Q: What does RPBE on rescaled rev-vdW-DF2 geometries give for substitutional H at the Mo site 4.6 Å below the Si-terminated (10$\bar{1}$1) surface of hexagonal MoSi$_2$ (H at the vacancy edge, cost of creating the vacancy included) (remark: the same calculation in rev-vdW-DF2 missed its lab check on pure metals)?
A: The E$_{sub}$(H_Mo), references ½ H$_2$ gas and solid Mo is 3.54 eV.

Q: What does transition-state theory on RPBE with PBEsol's prefactor give for an isolated W adatom on Ti(0001) under 1.5% biaxial compressive strain (remark: not checked against measurements; functionals disagree on its spin)?
A: The hopping rate per path in the easiest direction at 25 °C is 6.4e+09 s⁻¹, the hopping rate per path in the easiest direction at 100 °C is 1.9e+10 s⁻¹ and the hopping rate per path in the easiest direction at 250 °C is 6.7e+10 s⁻¹.

Task: estimate the r²SCAN result for an P atom replacing Si at the coincident-lattice interface between tetragonal WSi$_2$(110) and the Si-terminated (111) face of 3C-SiC (solute coverage 1 atom per 0.71 nm², 4:9 coincidence cell, 0.2° rotation, SiC strained -1.7% and -2.5%) (remark: not checked against measurements; an idealized interface, with no sites tried inside the SiC; includes a transfer of charge that parted faces wouldn't have).
Answer: E$_{seg}$^surf for solute left on SiC after separation (reference: substitutional site in bulk WSi$_2$, negative if bound) -1.50 eV

Q: What does PBE0-D3(BJ) on r²SCAN+rVV10 geometries give for the reaction P-O + HBr → P-Br + H-O of one molecule with one P-O bond in Si$_{28}$B$_6$P$_4$O$_{75}$ model of BPSG with three B and two P for every 14 Si (one typical scissile bond of 1.56 Å, first coordination shell of the attacked P: 4 O, of the leaving O: 1 P and 1 Si subtending 138°) (remark: the same calculation in r2SCAN+rVV10 missed its lab check on reaction energies; the glass is a bond-switching model)?
A: The product-state energy with the free molecule plus empty glass as the zero of energy (negative = more stable) is 0.71 eV.

Q: What does harmonic transition-state theory on RPBE//rev-vdW-DF2 give for the reaction Ni(iPr-amd)2* → Ni(iPr-amd)* + iPr-amd* on Al/Ni-terminated NiAl(110) precovered with 12.2 Al per nm² (1.64 nm² cell, iPr-amd: N,N'-diisopropylacetamidinate) (remark: the surface itself rearranges; the saddle has no imaginary mode on a rigid slab; may be too fast, as any rise to the separated fragments isn't counted)?
A: The lg(k$_{fwd}$/s⁻¹) at 200 °C is 9.7, the lg(k$_{fwd}$/s⁻¹) at 300 °C is 10.2 and the lg(k$_{fwd}$/s⁻¹) at 400 °C is 10.5.

Q: What does r²SCAN give for BN in the cubic F-43m structure with 6.25% of the N atoms replaced by Se (5.3×10²¹ cm⁻³) (neutral dopants in a periodic supercell, undoped r2SCAN lattice parameters, without SOC) (remark: not checked against measurements)?
A: The Fermi level relative to the conduction band minimum of the undoped host at the same electron concentration with a jellium background is 1.132 eV.

Task: estimate the HSE06 ΔSCF on r²SCAN geometries result for the (Hf$_\text{Al}$–C$_\text{O}$) defect complex in alpha-aluminum oxide [R$\bar{3}$c, No. 167] (charge -1, atom: C with 3 Al at 1.85 to 1.94 Å and 1 Hf at 1.97 Å, part of the defect) (remark: such values missed their lab check).
Answer: C 1s BE shift referenced to the carbon-on-aluminum defect with charge +1 -13.33 eV

Q: What does r²SCAN+rVV10 give for a shorted capacitor of polar (Pca21) ZrO2 (001) between Mo(110) electrodes (8 cation planes thick, bcc Mo strained to fit the film, abrupt single-domain model, polarization counted from cubic fluorite, with 1 O removed for each outermost cation at its top interface) (remark: not checked against measurements; such voltages were far off in lab checks, mostly with the wrong sign)?
A: The built-in bias V$_{bi}$ (TE minus BE electron barrier, D = 0) is -0.59 V.

Task: estimate the r²SCAN result for a (11$\bar{2}$0)-oriented surface of Ni$_2$Al$_3$ [P$\bar{3}$m1, No. 164] (Strukturbericht D5_13, 16.0 Å thick slab relaxed with a 1×1 lateral cell, both sides exposing Ni and Al, separation across a 2.00 Å interplanar gap, Al atom 0.05 Å below the surface atom).
Answer: z − z$_{bulk}$ (z along the outward surface normal) -0.01 Å, lateral displacement relative to the bulk-terminated position 0.04 Å, net Bader charge 1.41 e and nearest Al–Ni separation 2.411 Å

Task: estimate the HSE06 result for interstitial Cl in amorphous In2O3 (remark: a learned potential made the glass; not checked against measurements; a lower hop is often missed; one hop doesn't show how mobile it is).
Answer: standard deviation across sites of the lowest single-hop activation energy of Cl, charge -1 0.58 eV

Task: estimate the PBEsol result for the band of the umbrella of CH3 bonded to Si (3 modes per cell) at the reacting site after the step O-H* + SiMe3(NMe2) → O-SiMe3* + HNMe2 on OH/H-terminated AlN(10$\bar{1}$0) (one OH on each surface Al, one H on each surface N) (cell area 0.9 nm²) (remark: not checked against measurements; the product may have lower forms).
Answer: out-of-plane IR intensity per cell 25 km/mol

Q: What does binary-encounter-Bethe (BEB) theory on Hartree-Fock orbitals with an ωB97M-V threshold give for gaseous SiMe(NH2) (name: amido(methyl)silicon) (remark: this method missed its lab check)?
A: The peak total electron-impact ionisation cross-section is 9.17 Å².